Formula & Symmetry & System & Method & Remark & Surface energy [J/m²] \\
\hline
HgZn$_2$Se$_3$ (100) & Imm2, no. 44 & d$_{slab}$ = 8.2 Å & PBE+D3(BJ) & doubtful: it includes the strain energy of another functional's geometry & 0.44 \\